Calculated properties

amorphous InGaZnO4, O atom (bonded to 1 In, 2 Ga and 1 Zn; to 2 Ga and 1 Zn without the defect; 3.08 Å from the defect) at interstitial H (charge -1; as a hydroxyl; nearest metals Ga at 2.4 Å, Ga at 2.5 Å, Ga at 2.7 Å, In at 2.8 Å and Ga at 2.9 Å) | HSE06 on r2SCAN geometries (remark: such values missed their lab check; a learned potential made the glass; it may ionize in a larger cell; metals trap two of the electrons, and in HSE06 such forms are almost never as stable as charge +1) | C_Q(¹⁷O) -1.85 MHz
In-Ga-Zn oxide (amorphous, 3:1:2 metal atomic ratio), O atom (bonded to 3 In and 1 Zn; 2.85 Å from the defect) at interstitial H (charge -1; as H on metal; nearest metals In at 1.8 Å, Ga at 2.2 Å, Zn at 2.3 Å, In at 3.1 Å and In at 3.3 Å) | LAK on r2SCAN geometries (remark: such values missed their lab check; a learned potential made the glass; usually not the lowest form at this charge) | C_Q(¹⁷O) -1.44 MHz
indium zinc oxide (amorphous, 5 In per 1 Zn), O atom (bonded to 3 In and 1 Zn; 2.29 Å from the defect) at interstitial H (charge -1; as H on metal; nearest metals In at 1.9 Å, In at 2.0 Å, In at 2.2 Å, In at 3.2 Å and Zn at 3.3 Å) | DFT-r2SCAN (remark: such values missed their lab check; a learned potential made the glass; usually not the lowest form at this charge) | C_Q(¹⁷O) 1.62 MHz | quadrupolar asymmetry 0.87
In-Ga-Zn oxide (amorphous, 1:3:2 metal atomic ratio), O atom (bonded to 1 In and 2 Ga; 3.04 Å from the defect) at an O vacancy (charge 0; the missing O was bonded to 2 In, 1 Ga and 1 Zn; nearest metals In at 1.4 Å, Ga at 1.6 Å, In at 2.5 Å, Zn at 2.6 Å and Ga at 3.7 Å) | LAK on r2SCAN geometries (remark: such values missed their lab check; a learned potential made the glass) | C_Q(¹⁷O) 3.52 MHz
In-Ga-Zn oxide (amorphous, 2:1:3 metal atomic ratio), O atom (bonded to 2 In, 1 Ga and 1 Zn; 3.07 Å from the defect) at an O vacancy holding two H (charge 0; as two H on metals; the missing O was bonded to 1 In, 1 Ga and 2 Zn; nearest metals Ga at 1.9 Å, Zn at 2.1 Å, Zn at 2.1 Å, In at 2.4 Å and Zn at 3.3 Å) | LAK on r2SCAN geometries (remark: such values missed their lab check; a learned potential made the glass) | C_Q(¹⁷O) -1.30 MHz
amorphous In-Ga oxide (In:Ga = 2:1), O atom (bonded to 3 In and 1 Ga at 1.94 to 2.24 Å), defect-free, quenched sample 2 | LAK on r2SCAN geometries (remark: such values missed their lab check; a learned potential made the glass) | C_Q(¹⁷O) 2.32 MHz
In-Ga-Zn oxide (amorphous, 1:2:1 metal atomic ratio), O atom (bonded to 1 Ga and 3 Zn; 3.62 Å from the defect) at an O vacancy holding one H (charge +1; as H on metal; the missing O was bonded to 1 In, 1 Ga and 1 Zn; nearest metals Ga at 1.8 Å, In at 2.1 Å, Zn at 2.5 Å, Ga at 2.8 Å and Zn at 3.4 Å) | HSE06 on r2SCAN geometries (remark: such values missed their lab check; a learned potential made the glass) | C_Q(¹⁷O) -3.73 MHz
amorphous In-Ga-Zn oxide (In:Ga:Zn = 2:1:2), O atom (bonded to 1 In and 3 Zn; 3.37 Å from the defect) at an O vacancy (charge +2; the missing O was bonded to 1 In and 2 Ga; nearest metals Ga at 2.6 Å, In at 2.7 Å, Ga at 2.8 Å, Zn at 3.3 Å and Ga at 3.3 Å) | HSE06 on r2SCAN geometries (remark: such values missed their lab check; a learned potential made the glass) | C_Q(¹⁷O) -3.91 MHz
gallium zinc oxide (amorphous, 1 Ga per 2 Zn), O atom (bonded to 1 Ga and 2 Zn at 1.81 to 1.95 Å), defect-free, melt-quenched sample 2 | DFT-r2SCAN (remark: such values missed their lab check; a learned potential made the glass) | C_Q(¹⁷O) 4.42 MHz | quadrupolar asymmetry 0.26
In-Ga-Zn oxide (amorphous, 4:2:3 metal atomic ratio), O atom (neighbours Ga at 1.87 Å (which has 4 O), In at 2.13 Å (4 O), In at 2.28 Å (6 O), In at 2.40 Å (6 O); H at 2.15 Å; 2.15 Å from the defect) at an O vacancy holding one H (charge -1; as H on metal; the missing O was bonded to 2 In and 2 Ga; nearest metals In at 1.5 Å, Zn at 1.7 Å, In at 2.3 Å, Ga at 2.8 Å and Ga at 3.7 Å) | DFT-r2SCAN (remark: such values missed their lab check; a learned potential made the glass; metals trap two of the electrons, and in HSE06 such forms are almost never as stable as charge +1) | C_Q(¹⁷O) 3.40 MHz | quadrupolar asymmetry 0.88